First-principles data

α-cristobalite SiO2(101) with 4.9 single silanols per nm², C atom (in C13H17HfO4; bonded to H, O and 2 C) of the adsorbed product of the step O-Hf(MeCp)2(OMe)* + O3 → O-Hf(MeCp)(OMe)(MeCpO3)* (earlier: Hf(MeCp)2Me(OMe) binds at O-H and loses Me as CH4), coverage 0.61 per nm² | r²SCAN ΔSCF on r²SCAN+rVV10 geometries (remark: not checked against measurements; the product may have lower forms) | core-level C 1s binding-energy shift (relative to C bonded to H, 2 C and Hf in gaseous Hf(MeCp)2Me(OMe), a mean over 4 such atoms): 2.03 eV | initial-state part of the C 1s shift (relative to C bonded to H, 2 C and Hf in gaseous Hf(MeCp)2Me(OMe), a mean over 4 such atoms): 2.34 eV | final-state (screening) part of the C 1s shift (relative to C bonded to H, 2 C and Hf in gaseous Hf(MeCp)2Me(OMe), a mean over 4 such atoms): -0.31 eV
amorphous phase of In-Ga-Zn-O with 4:1:1 cation stoichiometry, Zn atom (bonded to 4 O at 1.90 to 2.06 Å), no defects, quench #5 | r²SCAN with semicore states (remark: such values missed their lab check; a learned potential made the glass) | ⁶⁷Zn quadrupole coupling constant (C_Q): -23.1 MHz
intact N site in the near-interface region of Si4O5N2 on Si(001), 0.6 Å into the Si from interface 1, total charge +1, reaction: H in a bond of the channel → H on the interface's N | r²SCAN + transition-state theory with a kT/h prefactor (remark: one path at one site in one model; the products have a lower arrangement; not checked against measurements) | zero-point-corrected log10 of the reverse reaction rate in s⁻¹ at 125 °C: 1.4 | zero-point-corrected log10 of the reverse reaction rate in s⁻¹ at 400 °C: 6.4
gaseous GeH3(NEtMe), name: (ethylmethylamino)germane | G0W0@ωB97X-D3(BJ)//ωB97X-D3(BJ) | binding energy of the occupied level numbered 7 from the HOMO, degenerate sets counted once: 14.9 eV | binding energy of the occupied level numbered 8 from the HOMO, degenerate sets counted once: 15.8 eV | binding energy of the occupied level numbered 9 from the HOMO, degenerate sets counted once: 18.3 eV | binding energy of the occupied level numbered 10 from the HOMO, degenerate sets counted once: 19.6 eV
am-HfO2 with a surface F concentration of 6.7 at./nm², surface Hf atom (bonded to 5 O and F, and to O of the adsorbate; 3.3 Å below the adsorbate-free surface's top heavy atom) beside intact adsorbed hexafluoroacetylacetone (enol), areal coverage of 0.84 per square nanometer | HSE06 ΔSCF on r²SCAN+rVV10 geometries (remark: its lab check passed, but had no case like this; one small patch, and a learned potential made the glass; the surface is metastable, as it has a lower form; a bond of the surface opens; less sure for a transition metal in a compound) | Hf 4f7/2 binding energy shift relative to the substrate peak: 0.54 eV
clean InP(110), surface In atom (bonded to 3 P, and to O of the adsorbate; 0.5 Å below the adsorbate-free surface's top heavy atom) beside intact adsorbed H2O2, areal coverage of 0.68 per square nanometer | PBEsol ΔSCF on r²SCAN+rVV10 geometries (remark: its lab check passed, but had no case like this; its calibration, in a metal, may not carry over; at best metastable, as a reacted form is lower) | EB(In 3d5/2) (adsorbate-free surface E_vac = 0, calibrated to one experimental line): 449.25 eV
HfO2 on InGaZn4O7 (both amorphous), O atom (bonded to 1 Ga at 1.86 Å, 2 Zn at 1.99 to 2.11 Å and 1 Hf at 2.31 Å; 2.9 Å from the defect's centre; 0.8 Å into the amorphous InGaZn4O7 from the interface) at an O vacancy with 2 N in place of 2 O beside it (charge +2; 0.8 Å into the amorphous InGaZn4O7 from the interface) in a stack | PBEsol ΔSCF on HSE06 geometries (remark: atoms' shifts narrowly missed their lab check; one small model of the interface; includes a wider rearrangement of the stack; atoms move off their sites) | O 1s core-level shift relative to the same atom in the defect-free structure: -0.16 eV | initial-state part of the defect-induced O 1s BE shift (same atom, with vs. without the defect): -0.05 eV | final-state relaxation contribution to the O 1s BE shift vs. the same atom with no defect: -0.11 eV
the reaction Pt(CH2CCH2)* → Pt* + CH2CCH2* on Pt(111) | r²SCAN+rVV10//rev-vdW-DF2 (remark: the same calculation in rev-vdW-DF2 missed its lab check; the saddle has no imaginary mode on a rigid slab) | activation energy (Ea) relative to the adsorbed reactant state: 0.63 eV
non-crystalline Ga2O3, O atom (bonded to 3 Ga; 2.89 Å from the defect) at an O vacancy holding one H (charge -1; as H on metal; the missing O was bonded to 3 Ga; nearest metals Ga at 1.9 Å, Ga at 1.9 Å, Ga at 2.0 Å, Ga at 2.6 Å and Ga at 3.2 Å) | LAK on r²SCAN geometries (remark: such values missed their lab check; a learned potential made the glass; metals trap two of the electrons) | ¹⁷O quadrupolar coupling constant C_Q: 4.19 MHz
S_O near the a-HfO2/monolayer MoS2 interface, z = 6.0 Å into a-HfO2 (z = 0 at interface 1), bonding neighbors: 3 Hf | HSE06+D3(BJ) (remark: one site in one model; this method missed its lab check; includes rebonding) | mass-weighted displacement ΔQ between charge states +2 and 0: 19.3 amu^½ Å
InGaZnO4 quenched into the amorphous state at 3 K ps⁻¹, O atom (bonded to 1 In and 2 Ga; to 2 Ga and 1 Zn without the defect; 2.04 Å from the defect) at an O vacancy (charge +2; the missing O was bonded to 2 Ga and 2 Zn; nearest metals Ga at 2.1 Å, Zn at 2.2 Å, Zn at 2.3 Å, Ga at 2.4 Å and In at 3.4 Å) | DFT-r2SCAN (remark: not checked against measurements; a learned potential made the glass; without the cell's charged background, about 0.2 eV higher per unit of positive charge; with the core hole its sign may differ) | O 1s binding energy shift without final-state effects, relative to the O average in the defect-free film: 0.01 eV | initial-state contribution to the O 1s binding energy shift, referenced to the same atom with no defect present: 0.32 eV
Fe_Ga substitutional defect near the Si3N4/GaN interface, polar-face model, 3.2 Å from the Si3N4/Ga-face GaN(0001) interface (interface 1), on the GaN side | TASK (remark: one site in one model) | (0/-1) charge transition level above the VBM of GaN: 2.71 eV
4H-SiC(11-20) dosed from the pristine state to 14.9 adsorbed HCl per nm², removal of one surface atom as SiCl4(g), surface unit cell of 1.07 nm² | r²SCAN+rVV10 (remark: not checked against measurements; a rebuilt layer, which a real surface needn't reach; an upper bound) | lowest-energy removal cost among the sites examined, any ligands taken off the surface: 3.91 eV
SiH3Cl* → SiH2Cl* + H* step on Si-terminated CoSi2(111) at an N,N'-diisopropylacetamidinate (iPr-amd) precoverage of 1.3 nm⁻², 1.49 nm² cell, iPr-amd: N,N'-diisopropylacetamidinate | RPBE//rev-vdW-DF2 (remark: any barrier to entering the layer is left out; DFT didn't follow the whole path) | transition-state energy relative to the gas-phase reactant: 1.45 eV
pristine W(110), surface W atom (bonded to 10 W, and to N of the adsorbate; 0.1 Å above the adsorbate-free surface's top heavy atom) beside intact adsorbed NF3, areal coverage of 0.88 per square nanometer | RPBE ΔSCF on r²SCAN+rVV10 geometries (remark: its lab check passed, but had no case like this; at best metastable, as a reacted form is lower) | EB(W 4f7/2) (EF = 0, calibrated to one experimental line): 31.19 eV | W 4f7/2 binding energy shift relative to the substrate peak: -0.20 eV
uncoated θ-TaN(0001) whose outermost layer is Ta, ordered monolayer of the thiol C4H10S (R-SH → RS* + ½ H2, R = butyl), 1-molecule cell, 4.48 molecules/nm² | BEEF-vdW on rev-vdW-DF2 geometries (remark: not checked against measurements; the uncoated surface has a lower, rebuilt form) | energy of reaction per attached molecule starting from the unfunctionalised substrate and the gas (negative if downhill): -2.73 eV
reactant complex of the gas-phase protolysis TiCp(OH)Cl2 + H2O → TiCp(OH)2Cl + HCl, spin singlet | ωB97X-D3(BJ) | r_Ti–Cl (bond cleaved in the reaction): 2.25 Å | Mayer bond order of the reaction's scissile Ti–Cl bond: 1.02 | r_H–O (bond cleaved in the reaction): 0.97 Å | Mayer bond order of the reaction's scissile H–O bond: 0.97 | titanium–oxygen distance for the bond that the reaction forms: 3.41 Å | Mayer bond order of the Ti–O bond formed in the reaction: 0.08
CH3C(CH)NH2 adsorbed on Al/Cu-terminated θ-CuAl2(101) | rev-vdW-DF2 | closest C(ads)–Al(surf) contact: 1.99 Å | closest C(ads)–Cu(surf) contact: 2.25 Å | closest N(ads)–Al(surf) contact: 2.17 Å | longest C–C bond in the adsorbed species: 1.50 Å | d(C–N) in the adsorbate: 1.45 Å
AlHI* → AlH* + I* step on a η2-CuAl(001) slab with Al/Cu termination, Miller indices referred to axes b < c < a | harmonic transition-state theory on r²SCAN+rVV10//rev-vdW-DF2 (remark: the same calculation in rev-vdW-DF2 missed its lab check on barriers) | log₁₀ of the forward rate constant kf (s⁻¹) at 200 °C: 8.3 | log₁₀ of the forward rate constant kf (s⁻¹) at 300 °C: 9.0 | log₁₀ of the forward rate constant kf (s⁻¹) at 400 °C: 9.5 | log10 of the backward rate constant in site⁻¹ s⁻¹ at 300 °C and unit coverages: 8.6
perovskite BaTiO3 with 2 Ca for Ba and 2 Zr for Ti in 8 formula units, one quasi-random cell, stress-free, space group Cm, pseudocubic axes a ≤ b ≤ c | DFT-PBEsol (remark: not checked against measurements; its symmetry isn't settled; includes local shifts around the defects) | mean polar off-centring of titanium along the a axis: 0.054 Å | b component of the average Ti polar displacement: 0.054 Å | c component of the average Ti polar displacement: 0.233 Å
MoB (I4_1/amd), orientation-averaged, single crystal, diffuse surface scattering (p = 0) | r²SCAN + SOC + a Boltzmann size-effect model (remark: not checked against measurements; its bulk resistivity comes from a calculation that missed its lab check) | 295 K resistivity of a 5 nm-thick film: 24.4 μΩ-cm | 295 K resistivity of a 10 nm-thick film: 19.1 μΩ-cm | 295 K resistivity of a 20 nm-thick film: 16.4 μΩ-cm | 295 K resistivity of a 50 nm-thick film: 14.8 μΩ-cm
wurtzite GaN, S replacing N next to Li replacing Ga, charge 0, spin 1/2, about Cs symmetry, nucleus: Ga with 4 N at 1.92 to 1.97 Å, 1.97 Å from the atom with the most spin | DFT-HSE06 (remark: the isotropic part lacks core polarization) | ⁶⁹Ga principal hyperfine coupling constant (smallest in magnitude): -87.6 MHz | ⁶⁹Ga principal hyperfine coupling constant (second largest in magnitude): -96.9 MHz | largest-magnitude principal value of the ⁶⁹Ga hyperfine tensor: -98.3 MHz
Ca,O-codoped wurtzite Al0.75Sc0.25N with 2.08% of the cation sites occupied by Ca and 2.08% of the anion sites by O, unstressed, one Al35Sc12CaN47O SQS, uniform polarity inversion across the flat-layer hexagonal state | DFT-PBEsol (remark: the same calculation in r2SCAN+rVV10 missed its lab check; real films switch at far lower fields) | Ec,int from the path's maximum slope, forward direction: 13.6 MV/cm | intrinsic coercive field for backward switching, from the steepest slope of the energy path: 13.4 MV/cm
reaction Mo(CH2CHCH2)Cp(CO)2* → Mo(CH2CCH2)Cp(CO)2* + H* on Mo(321) precovered with 1.8 CH2CHCH2 per nm², 1.67 nm² surface supercell | rev-vdW-DF2 (remark: the layer rearranges into a higher form than its reference, and a lower one may exist; the search may have missed a lower arrangement of the layer) | C–H distance in the transition state, breaking bond: 1.70 Å | ν_imag of the transition state (magnitude, slab frozen): 1024 cm^-1 | total net Bader charge of the adsorbed species in the TS geometry: -3.51 e | zero-point energy correction to the forward activation energy: -0.15 eV